Computed values

| formula | symmetry | case | theory | average DOS within approximately ±0.4 eV of the Fermi level [states/eV per atom] | DOS spin polarization near EF [%] | net μ_spin per cell [Bohr magnetons] | highest spin moment of any atom [Bohr magnetons] |
|---|---|---|---|---|---|---|---|
| CoNi3Cu4 | P4mm | Li substituting for Cu (site 2 of 3), 1 in 16 | PBEsol | 0.873 | -54.03 | 12.27 | 1.641 |